Simulation summary

Task: estimate the PET-OMat-S (machine-learned potential) result for Li on the Si site (next to 2 Ge and 2 Si) in orthorhombic Si2CGe (Pmm2) (site fraction 1/16).
Answer: substitutional energy -1.15 eV

Q: What does SevenNet-0 (machine-learned potential) give for Y on the Sr site in trigonal SrAl2Si2 (P-3m1) (site fraction 1/6)?
A: The substitutional energy is -0.27 eV.

Task: estimate the PBEsol result for a neutral S vacancy (site 2 of 3) in 6H-ZnS (P63mc) (36-atom cell, Zn-rich).
Answer: formation energy E_f 2.02 eV

Task: estimate the PBEsol result for a sheet of trigonal RhAsI (P3m1) (N = 3 layers).
Answer: calculated bandgap energy 0.00 eV

Task: estimate the MACE-MPA-0 (machine-learned potential) result for Sc on the Ti site in tetragonal TiWAl6 (P4/mmm) (site fraction 1/4).
Answer: substitutional energy 0.36 eV

Q: What does optB88-vdW give for monoclinic Sb4Se3S3 (P2/m)?
A: The V/N is 26.9 Å³ per atom.

Task: estimate the LDA result for a neutral H interstitial in rutile SnO2 (P42/mnm) (24-atom cell, Sn-rich) (remark: doubtful: it includes the strain energy of another functional's geometry).
Answer: formation energy E_f -0.08 eV

Q: What does PBE+D3(BJ) give for orthorhombic MoO3 (Ama2) (remark: doubtful)?
A: The a-axis lattice constant is 6.676 angstrom and the unit cell dimension c is 3.988 angstrom.

Task: estimate the PBE result for Ta on the La site (5-fold site) in tetragonal La2Bi (I4/mmm) (site fraction 1/20).
Answer: substitutional energy 3.98 eV

Q: What does r2SCAN give for orthorhombic MgCd2Te2S (Imm2)?
A: The V/N is 30.8 Å³ per atom.

Q: What does PBE give for the neutral Li interstitial in orthorhombic Al2O3 (Pbcn) (40-atom host supercell)?
A: The displacement d_max of the most displaced host atom is 0.316 angstrom.

Task: estimate the r2SCAN result for the (11-20) surface of HfTaC2 (R-3m) (6.4 Å film).
Answer: calculated bandgap energy 0.00 eV

Q: What does HSE06 give for a neutral Si vacancy defect in orthorhombic SiGe (Pmma) (32-atom supercell under +3% (010) biaxial strain ({110} of the parent cubic lattice)) (remark: doubtful: the moment doesn't fit the electron count, so bands are partly filled on this k-mesh)?
A: The calculated HOMO-LUMO energy gap ΔEHL is 0.000 eV, the total magnetization of the cell is 0.750 μB and the highest spin magnetic moment among all atomic sites is 0.138 μB.

Task: estimate the PBEsol result for the (11-20) surface plane of trigonal Al3P2As (P3m1) (7.8 Å thick).
Answer: CBM depth below vacuum 4.44 eV

Q: What does GLLB-SC give for trigonal In2SeS (P3m1)?
A: The electron effective mass m* is 0.14 m₀.

Task: estimate the MACE-MPA-0 (machine-learned potential) result for a neutral Zr vacancy in ZrTi2N3 (I4/mmm) (30-atom cell, from the pure elements).
Answer: formation energy E_f 3.54 eV